DFT results

Within PBEsol, Reuss's bound at 300 K, Al4CS4 (space group I-4) is found to have a PBEsol-calculated K_Reuss at room temperature of 63.8 GPa.
sodium tetrachlorogallate (NaGaCl4) (space group I-42m) was studied in r2SCAN+rVV10, where its lowest optic-mode frequency ω_opt,min equals 62 cm^-1, its frequency of the highest optical mode at the Γ point (LO–TO splitting included) equals 400 cm^-1 and its frequency ω for in-phase motion of sodium and its periodic copies equals 95 cm^-1.
Hg3Cd3Sb4Se12 (space group R3) was studied in DFT-r2SCAN, where its ρ equals 5.43 g/cm³, its signed distance to the hull of all other phases (positive above) equals 9 meV per atom and its energy of cohesion equals 2.45 eV per atom.
Sm3BiO7 (samarium bismuth oxide) (space group Cmcm) was studied in DFT-r2SCAN, where its E_form equals -2.93 eV per atom.
Within DFT-r2SCAN, SnN2H6Br2 (space group C2) is found to have a ρ of 2.98 g/cm³, a signed distance to the hull of all other phases (positive above) of -2 meV per atom and an energy of cohesion of 3.21 eV per atom.
Within DFT-PBE, HfIrAs (hafnium iridium arsenide) (space group P6_3mc) is found to have a V/N of 17.8 A^3/atom.
BaLaCu2Sb2 (space group P-3m1) was studied in DFT-r2SCAN, where its V/N equals 27.0 A^3/atom.
Within r2SCAN, of the electrons alone, at long wavelengths, barium borate (BaB2O4) (space group Pbcn) is found to have an index of refraction (n) of 1.632 and a Δn of 0.139. In experiments on BaB2O4 (β, R3c), the refractive index is 1.66 (single crystal) and the size of the birefringence is 0.12 (single crystal, at 532 nm).